According to r²SCAN+rVV10, a polar Pca2_1 HfO2(001) slab between two RhAl(110) electrodes held at the same potential (8 cation planes thick, CsCl-type RhAl strained to fit the film, abrupt single-domain model, polarization counted from cubic fluorite, polarized from bottom to top, with one O moved from the film's outermost layer into the electrode at the top interface, one per 79 Å², neutral cell, planes counted from the interface that the polarization points away from) (remark: not checked against measurements; an electrode reconstructed) has a mean net Bader charge on the cations of cation layer 7 of 2.65 e and a mean net Bader charge on the cations of cation layer 8 of 2.35 e.
At the r²SCAN+rVV10 level, the short-circuited TaN(111)/Pca2_1-Hf0.5Zr0.5O2(001)/TaN(111) heterostructure with each electrode terminated by its Ta plane (8 cation planes thick, ordered alloy, rock-salt TaN strained to fit the film, abrupt single-domain model, polarization counted from cubic fluorite, with 1/2 O removed and 1/2 N added for each outermost cation at its top interface, polarized away from the top interface, planes counted from the interface that the polarization points away from) (remark: not checked against measurements; an electrode reconstructed) shows a mean net Bader charge on the cations of cation layer 7 of 2.66 e and a mean net Bader charge on the cations of cation layer 8 of 2.16 e.